formula & method & remark & Ea from the adsorbed reactant [eV] \\
\hline
scission of chemisorbed SiH into H and Si adatoms on Si-terminated CoSi2(111) & rev-vdW-DF2 & this method missed its lab check & 0.89 \\
Mo(CH2CHCH2)(ads) → Mo(ads) + CH2CHCH2(ads) on Mo(111) & r²SCAN+rVV10//rev-vdW-DF2 & the same calculation in rev-vdW-DF2 missed its lab check & 0.69 \\